Computed values

Crystal, Case, Functional, Remark, log10 uptake rate on Mo(110) minus log10 uptake rate on ZrO2 at 250 °C
"bare Mo(110) versus hydroxylated monoclinic ZrO2(-111), with 4.5 bridging OH per nm²", "initial uptake of MoO2Cl2 after the inhibitor butylphosphonic acid (100 Pa; a full layer wherever it stays), precursor at 10 Pa", transition-state theory on optB88-vdW//r2SCAN+rVV10 (no better than guessing on published processes), "r2SCAN+rVV10 missed its lab check on sticking probabilities; first steps on ideal surfaces, not a film's selectivity; this approach missed its lab check on selectivity; uptake on ZrO2 is rough", -20.8